First-principles data

PBEsol gives Pd8InGa2 (space group Immm) a formation energy of -0.5 eV/atom.
LDA predicts that Ti₂PdGe₂ (space group P4/mbm, #127) (remark: doubtful: it includes the strain energy of another functional's geometry) has a formation energy of -0.7 eV/atom.
r²SCAN+SOC gives Cu₆La₂P₃ (space group P-62m, #189) (remark: doubtful: it includes the strain energy of another functional's geometry) a formation energy of -0.7 eV/atom.
SOGGA predicts that PbSn₃Au₂Sr₃ (space group Cm, #8) has a formation energy of -0.6 eV/atom.
r²SCAN gives GaInFe₆B (space group P-6, #174) a formation energy of 0.0 eV/atom.
BEEF-vdW gives Sn₆PtFeSr₂ (space group Amm2, #38) a formation energy of -0.4 eV/atom.
OFR2 predicts that Hg₂Zn₃Se₂Te₃ (space group Cm, #8) (remark: doubtful: it includes the strain energy of another functional's geometry) has a formation energy of -0.4 eV/atom.
r²SCAN predicts that In₃AlSc₂Te₈ (space group C2/m, #12) has a formation energy of -0.7 eV/atom.
PET-OMat-S+D3(BJ) (machine-learned potential) gives Zn₂HgMgTe₂Se₂ (space group C2, #5) a formation energy of -0.5 eV/atom.
SevenNet-l3i5 (machine-learned potential) gives Ta₂Ti₃C₄ (space group C2/m, #12) a formation energy of -0.8 eV/atom.
HSE06 predicts that MgCu5 (space group R32) (remark: doubtful: it includes the strain energy of another functional's geometry) has a formation energy of 0.0 eV/atom.
PET-MAD-S 1.6 (machine-learned potential) predicts that ordered Nb₃Al₀.₅Ga₀.₅ (space group Pm-3, #200) has a formation energy of -0.2 eV/atom.
r²SCAN+D3(BJ) gives a 2D slab of NbTiSe (space group P4/nmm, #129) (number of layers: 1) a formation energy of -0.8 eV/atom.
PBEsol gives Ga₅MoSc₂ (space group I4mm, #107) a formation energy of -0.4 eV/atom.
PBEsol predicts that AgLiCs₂Br₄ (space group P4mm, #99) has a formation energy of -1.5 eV/atom.
PET-MAD-S 1.6 (machine-learned potential) predicts that MgY2Zn2Cd2 (space group C2/m) has a formation energy of -0.4 eV/atom.